wurtzite AlN in P63mc, neutral Li interstitial, 36-atom cell; GGA-PBEsol (remark: doubtful); net μ<sub>spin</sub> per cell 0.048 μ_B; largest local magnetic moment (spin contribution) 0.001 μ_B
K<sub>2</sub>NbO<sub>6</sub>Ta in Pm, Ti-for-Ta substitution (TiTa), 1 in 4; GGA-PBEsol (remark: doubtful); net μ<sub>spin</sub> per cell 0.359 μ_B; largest local magnetic moment (spin contribution) 0.036 μ_B
Al4PAs2Sb in R3m, neutral Al-on-Sb antisite, 32-atom cell; GGA-PBE (remark: doubtful); net μ<sub>spin</sub> per cell 0.206 μ_B; largest local magnetic moment (spin contribution) 0.019 μ_B
zinc orthotellurate in R3, Fe-for-Zn substitution (FeZn) (site 1 of 3), 16.7% Fe; RPBE (remark: doubtful: the moment doesn't fit the electron count, so bands are partly filled on this k-mesh); net μ<sub>spin</sub> per cell 4.17 μ_B; largest local magnetic moment (spin contribution) 3.711 μ_B
Ge<sub>2</sub>HfO<sub>8</sub>Ti in I-4m2, Ga-for-Ge substitution (GaGe) (site 1 of 2), 1 in 4; GGA-PBE; net μ<sub>spin</sub> per cell 1 μ_B; largest local magnetic moment (spin contribution) 0.107 μ_B
ordered Cd<sub>0.25</sub>Zn<sub>0.75</sub>O in P3m1, N-for-O substitution (NO) (site 1 of 4), 6.25% N; PBE+U (remark: doubtful: the moment doesn't fit the electron count, so bands are partly filled on this k-mesh); net μ<sub>spin</sub> per cell 0.834 μ_B; largest local magnetic moment (spin contribution) 0.305 μ_B
CaO<sub>4</sub>Zn<sub>3</sub> in Amm2, N-for-O substitution (NO) (next to 2 Ca and 2 Zn), 25% N; WC; net μ<sub>spin</sub> per cell 1 μ_B; largest local magnetic moment (spin contribution) 0.520 μ_B
ordered WSe<sub>1.75</sub>Te<sub>0.25</sub> in Pm, Bi-for-W substitution (BiW) (site 3 of 4), 25% Bi; r²SCAN+D3(BJ) (remark: doubtful); net μ<sub>spin</sub> per cell 0.414 μ_B; largest local magnetic moment (spin contribution) 0.273 μ_B
SrLaAlO4 in I4mm, Hg substituting for Al, 1 in 5; r²SCAN; net μ<sub>spin</sub> per cell 1 μ_B; largest local magnetic moment (spin contribution) 0.230 μ_B
lanthanum yttrium oxide in P3m1, neutral La interstitial (La<sub>i</sub>), 30-atom cell; GGA-PBEsol (remark: doubtful); net μ<sub>spin</sub> per cell 0.100 μ_B; largest local magnetic moment (spin contribution) 0.021 μ_B
rhombohedral AlBiO<sub>3</sub>, Pb-for-Al substitution (PbAl), 1 in 8; GGA-PBEsol; net μ<sub>spin</sub> per cell 0.997 μ_B; largest local magnetic moment (spin contribution) 0.227 μ_B
HfO<sub>15</sub>Pb<sub>5</sub>Ti<sub>4</sub> in Cm, neutral Pb vacancy (VPb) (site 4 of 5), 25-atom cell; r²SCAN+rVV10 (remark: doubtful: the moment doesn't fit the electron count, so bands are partly filled on this k-mesh); net μ<sub>spin</sub> per cell 0.591 μ_B; largest local magnetic moment (spin contribution) 0.121 μ_B